Si(001) with an overlayer of SiO2 (model 3), O atom (bonded to 2 Si at 1.66 Å with an angle of 155°; 1.8 Å from the defect's centre; at the interface) at a Si vacancy (charge +1; spin moment 1 μB; 0.6 Å into the Si from the interface) in a stack by HSE06 (remark: one small model of the interface; includes a wider rearrangement of the stack; atoms move off their sites; not converged with the cell's size) => IAO partial charge on O in the ground state -0.89 e